Simulation summary

With transition-state theory on RPBE//r2SCAN+rVV10, we obtain for the reaction PH3(g) → PH2* + H* (dissociative adsorption) at the two atoms of one dimer (bare Ge and bare Ge) on otherwise H-passivated Si(001)-2×1 surface (2.36 nm² cell) (remark: r2SCAN+rVV10 missed its lab check on barriers) a log rate (base 10, s⁻¹ per free site) with the gas at 1 Torr as the initial state, at 400 °C of -0.7, a log rate (base 10, s⁻¹ per free site) with the gas at 1 Torr as the initial state, at 600 °C of 0.1, a log rate (base 10, s⁻¹ per free site) with the gas at 1 Torr as the initial state, at 800 °C of 0.6, a log rate (base 10, s⁻¹ per free site) with the gas at 1 Torr as the initial state, at 1000 °C of 0.9, a log₁₀ of the first-order rate constant for reaction from the adsorbed state, in s⁻¹, at 400 °C of 7.0 and a log₁₀ of the first-order rate constant for reaction from the adsorbed state, in s⁻¹, at 600 °C of 8.2.

With transition-state theory on HSE06-D3(BJ)//r2SCAN+rVV10, we obtain for the reaction NH2* + HCOOH → O2CH* + NH3 (surface group's replacement) on β-Si3N4(10-10) with 4.5 NH2 and 4.5 NH per nm² (1.32 nm² cell) (remark: not checked against measurements; a barrierless path may exist) a log rate (base 10, s⁻¹ per free site) with the gas at 1 Torr as the initial state, at 200 °C of -1.7, a log rate (base 10, s⁻¹ per free site) with the gas at 1 Torr as the initial state, at 300 °C of -1.3, a log rate (base 10, s⁻¹ per free site) with the gas at 1 Torr as the initial state, at 400 °C of -1.0, a log₁₀ of the first-order rate constant for reaction from the adsorbed state, in s⁻¹, at 100 °C of -3.3, a log₁₀ of the first-order rate constant for reaction from the adsorbed state, in s⁻¹, at 200 °C of 0.0 and a log₁₀ of the first-order rate constant for reaction from the adsorbed state, in s⁻¹, at 300 °C of 2.1.

Calculations on the reaction SiCl4(g) + H* → SiCl3* + HCl(g) (exchange with a surface group; the two bonds swap partners) at a surface Si atom that is rebonded to a step on stepped Si(001)-2x1:H surface, SB steps, rebonded edge structure (4.73 nm² cell) with transition-state theory on HSE06-D3(BJ)//r2SCAN+rVV10 (remark: not checked against measurements; a lower path may exist) yield a log rate (base 10, s⁻¹ per free site) with the gas at 1 Torr as the initial state, at 400 °C of -8.4, a log rate (base 10, s⁻¹ per free site) with the gas at 1 Torr as the initial state, at 600 °C of -5.8, a log rate (base 10, s⁻¹ per free site) with the gas at 1 Torr as the initial state, at 800 °C of -4.1, a log rate (base 10, s⁻¹ per free site) with the gas at 1 Torr as the initial state, at 1000 °C of -2.9, a log₁₀ of the first-order rate constant for reaction from the adsorbed state, in s⁻¹, at 400 °C of -1.0 and a log₁₀ of the first-order rate constant for reaction from the adsorbed state, in s⁻¹, at 600 °C of 2.3.

Calculations on the reaction O-HfCl3* + NH3 → O-HfCl2(NH2)* + HCl (co-reactant's ligand exchange; following O-H* + HfCl4 → O-HfCl3* + HCl; the grafted Hf is bonded to one O and one OH of the surface) on α-cristobalite SiO<sub>2</sub>(101) with 4.9 Q3 silanols (single Si-OH) per nm² (1.63 nm² cell) with transition-state theory on ωB97M-V//r2SCAN+rVV10 (remark: r2SCAN+rVV10 missed its lab check on barriers; the products lie above the transition state; the saddle may be that of another motion) yield a log rate (base 10, s⁻¹ per free site) with the gas at 1 Torr as the initial state, at 300 °C of -1.9, a log rate (base 10, s⁻¹ per free site) with the gas at 1 Torr as the initial state, at 400 °C of -1.0, a log₁₀ of the first-order rate constant for reaction from the adsorbed state, in s⁻¹, at 100 °C of -9.4, a log₁₀ of the first-order rate constant for reaction from the adsorbed state, in s⁻¹, at 200 °C of -4.3, a log₁₀ of the first-order rate constant for reaction from the adsorbed state, in s⁻¹, at 300 °C of -1.0 and a log₁₀ of the first-order rate constant for reaction from the adsorbed state, in s⁻¹, at 400 °C of 1.3.

With transition-state theory on rev-vdW-DF2//r2SCAN+rVV10, we obtain for the reaction SiHCl3(g) → SiHCl2* + Cl* (dissociative adsorption; the two halves go to the two atoms of one dimer) at whichever two nearby dimer atoms give the lowest path (bare Ge and bare Ge) on clean strained-Ge (001) surface (2×1, −1.5% in-plane strain) (2.48 nm² cell) (remark: r2SCAN+rVV10 missed its lab check on barriers) a log rate (base 10, s⁻¹ per free site) with the gas at 1 Torr as the initial state, at 300 °C of -0.3, a log rate (base 10, s⁻¹ per free site) with the gas at 1 Torr as the initial state, at 400 °C of -0.1, a log rate (base 10, s⁻¹ per free site) with the gas at 1 Torr as the initial state, at 500 °C of 0.0, a log₁₀ of the first-order rate constant for reaction from the adsorbed state, in s⁻¹, at 300 °C of 8.2, a log₁₀ of the first-order rate constant for reaction from the adsorbed state, in s⁻¹, at 400 °C of 8.7 and a log₁₀ of the first-order rate constant for reaction from the adsorbed state, in s⁻¹, at 500 °C of 9.1.

Calculations on the etch step NF3(g) → F (on 1 Ti) + NF2 (on 1 Ti), where the NF2 is held only through its F, with no bond from its N to the surface (NF3 breaking its N-F bond) on bare tetragonal SrTiO3(001), TiO2-ended (1.21 nm² cell) with transition-state theory on r2SCAN+rVV10 (remark: not checked against measurements) yield a lg(r/s⁻¹) per free surface site at 25 °C, starting from the gas at a pressure of 1 Torr of 3.4, a lg(r/s⁻¹) per free surface site at 250 °C, starting from the gas at a pressure of 1 Torr of 3.1, a lg(r/s⁻¹) per free surface site at 600 °C, starting from the gas at a pressure of 1 Torr of 3.1, a log10 of the first-order rate constant in s⁻¹ for reaction of the adsorbed reactant at 25 °C of 7.5, a log10 of the first-order rate constant in s⁻¹ for reaction of the adsorbed reactant at 250 °C of 10.1 and a log10 of the first-order rate constant in s⁻¹ for reaction of the adsorbed reactant at 600 °C of 11.5.

Calculations on the reaction SiCl2(g) + H* → SiHCl2* (insertion in a surface bond) at a surface Si atom on H-passivated Si<sub>0.75</sub>Ge<sub>0.25</sub>(001)-(2×1) strained to the Si lattice constant (−1.0%) (2.36 nm² cell) with transition-state theory on ωB97M-V//r2SCAN+rVV10 (remark: not checked against measurements; one random arrangement of the alloy) yield a log rate (base 10, s⁻¹ per free site) with the gas at 1 Torr as the initial state, at 400 °C of -1.3, a log rate (base 10, s⁻¹ per free site) with the gas at 1 Torr as the initial state, at 600 °C of -0.6, a log rate (base 10, s⁻¹ per free site) with the gas at 1 Torr as the initial state, at 800 °C of -0.2, a log rate (base 10, s⁻¹ per free site) with the gas at 1 Torr as the initial state, at 1000 °C of 0.2, a log₁₀ of the first-order rate constant for reaction from the adsorbed state, in s⁻¹, at 400 °C of 6.1 and a log₁₀ of the first-order rate constant for reaction from the adsorbed state, in s⁻¹, at 600 °C of 7.5.